Calculated properties

SnSi2 (I4_1/amd), on the lattice of GeSi2 / r2SCAN / mean distance to the nearest neighbour: 2.330 Å / mean distance from the Sn site to its 4 nearest neighbours: 2.447 Å
La2NiZn (Fm-3m), on the lattice of Y2NiZn / r2SCAN / mean distance to the nearest neighbour: 3.001 Å / mean distance from the La site to its 8 nearest neighbours: 3.001 Å